In$_{2}$GaAlAs$_{4}$(11$\bar{2}$0) surface (No. 160) was studied in r2SCAN+rVV10, where its VBM depth below vacuum equals 5.2 eV.